| crystal | system | functional | remark | result |
|---|---|---|---|---|
| dimerized Si(100)-(2×1) with one terminal Si-F bond per dimer atom | etch step (*Si)2(*SiF)SnF + HF(g) → (*Si)(*SiF)SnF2 + *SiH (HF breaking the Sn-Si back bond; Sn in place of the reacting Si atom), 1.18 nm² cell | r²SCAN+rVV10 | - | μ_⊥(TS) − μ_⊥(initial surface) per cell, positive toward the vacuum -0.04 e Å; Hirshfeld charge on the reacting Si atom at the transition state -0.04 e; Hirshfeld charge on the reacting Sn atom at the transition state 0.41 e; Hirshfeld charge on the reacting F atom at the transition state -0.15 e; Hirshfeld charge on the reacting H atom at the transition state 0.04 e; change in surface-normal dipole per cell with products adsorbed vs. the pre-reaction surface (outward positive) -0.11 e Å |
| Si0.5Ge0.5(100)-(2×1), with one H on each dimer atom | etch step H(g) → H (on the site's neighbour Si), with none of the surface's bonds parted (the first reaction of H• near the Si-Si back bond of (*Si)2SiH2; once the site has reacted with 1 H2), at a site with one Si that starts bonded to Si at 2.35, Si at 2.36, Si at 2.39 and Ge at 2.41 Å, 1.22 nm² cell | r²SCAN+rVV10 | one random arrangement of the alloy | change in surface-normal dipole per cell with products adsorbed vs. the pre-reaction surface (outward positive) -0.05 e Å |
| amorphous SiO2 with 4.1 F per nm² | etch step (*O)SiF3 + COF2(g) → *OCOF + SiF4(g) (COF2 breaking the last Si-O back bond; once the site has reacted with 1 HF), at the Si that starts bonded to F at 1.56, F at 1.57, F at 1.57 and O at 1.61 Å, whose 1.61 Å bond breaks, 1.45 nm² cell | r²SCAN+rVV10 | one patch of a glass that a learned potential made; one site of one small amorphous model; the surface is metastable, as it has a lower form | change in supercell dipole along the outward surface normal, from the pre-reaction surface to the post-reaction surface free of gaseous products 0.20 e Å |
| (110) surface of germanium with every outermost atom terminated by a single hydrogen atom | etch step (*Ge)(*GeH)2GeF + HF(g) + HF(g) → (*Ge)(*GeH)GeF2 + *GeH2 + HF(g) (HF breaking the Ge-Ge chain bond, with a second HF as the proton's relay), 1.36 nm² cell | r²SCAN+rVV10 | - | μ_⊥(TS) − μ_⊥(initial surface) per cell, positive toward the vacuum -0.41 e Å; change in supercell dipole along the outward surface normal, from the pre-reaction surface to the post-reaction surface free of gaseous products -0.08 e Å |